First-principles data

| Compound | Symmetry | Method | Remark | Formation energy from the elements [eV/atom] |
|---|---|---|---|---|
| ordered Ba₀.₅Sr₀.₅Sn₂O₃ | Amm2 | PBEsol+D3 | doubtful: it includes the strain energy of another functional's geometry | -1.90 |
| InTaO₄ | Cmc2₁ | DFT-PBEsol | - | -2.31 |